According to DFT (LDA), the (110) surface of Si in C2/m (6.5 Å film, hydrogen-capped) has a computed bandgap energy of 2.08 eV. In experiments on bulk Si (diamond, Fd-3m), the band gap is 1.11 eV (298 K).